Ga₃O₆Sc in Cm / mBJ / computed band gap: 4.95 eV
ReS₄V, atomically thin sheet / DFT (PBE) / ionization potential: 5.63 eV
AsInS₄, atomically thin sheet, in-plane strain: +4%, biaxial / PBE+D3 / work function: 6.37 eV
NaYAsBr in R3m, +1% biaxial strain in the (0001) plane / PET-OMAD-S (machine-learned potential) / lowest optical phonon at the zone centre (negative if imaginary): 73.36 cm⁻¹